First-principles data

Compound	Symmetry	Method	Remark	Highest phonon wavenumber at q = 0 (without LO–TO splitting) [1/cm]
silicon ditelluride	Fd-3m, #227	HSE	without LO-TO splitting	338